Computed values

amorphous InGaZnO4 quenched at 3 K/ps, O atom (bonded to 2 Ga and 1 Zn; 3.61 Å from the defect) at interstitial H (charge +1; as a hydroxyl; nearest metals Ga at 2.3 Å, Zn at 2.4 Å, Zn at 2.5 Å, Ga at 2.6 Å and Zn at 3.2 Å) by r2SCAN (remark: such values missed their lab check; a learned potential made the glass) => quadrupole coupling C_Q of ¹⁷O 4.98 MHz, field-gradient asymmetry η 0.53
Ru in P63/mmc, Zn solute atom at an Ru lattice site, coherent TB on (10-12), by r2SCAN (remark: not checked against measurements; the reference site may not be converged) => segregation energy (on the tighter site in the fault plane, negative if bound) -0.447 eV
methylated amorphous SiO2 (a model of SiOCH), with 2.8 Si-CH3 and 1.4 OH per nm², reaction O-H* + HfCl4 → O-HfCl3* + HCl at a full inhibitor layer of bis(dimethylamino)dimethylsilane (bound by SiMe2(NMe2)2 + H* → SiC4H12N* + C2H7N; 0.7 per nm²), 1.45 nm² cell, gas at 10 Pa by transition-state theory on rev-vdW-DF2//r²SCAN+rVV10 (remark: not checked against measurements; one patch of a glass that a learned potential made; the slab may have a lower form; with estimated vibrations) => Arrhenius activation energy of the reaction from the adsorbed state (250 °C) 0.57 eV, log10 of the rate constant of the reaction from the adsorbed state in s⁻¹ (250 °C) 7.1, log10 of the reverse rate constant in s⁻¹ (250 °C) 9.4, Arrhenius activation energy of desorption of the gaseous product (250 °C) 0.22 eV, log10 of the rate constant of desorption of the gaseous product in s⁻¹ (250 °C) 11.8, log10 of the reaction probability per collision (250 °C) -6.4
pristine monoclinic HfO2(-111), one impact of a neutral 25 eV H atom, incident along the normal, aimed at a point 0.1 Å from the highest Hf atom, on a line that passes 1.69 Å from O at the top and 0.10 Å from Hf 0.9 Å below the top, slab at 0 K, depths below the host's highest atom, negative above it by r²SCAN molecular dynamics (remark: one trajectory, not a mean) => kinetic energy of the projectile (at 5.7 fs) 16.93 eV, kinetic energy of the projectile (at 6.6 fs) 24.29 eV, kinetic energy of the projectile (at 7.6 fs) 24.59 eV, kinetic energy of the projectile (at 8.5 fs) 24.51 eV, kinetic energy of the projectile (at 9.4 fs) 24.47 eV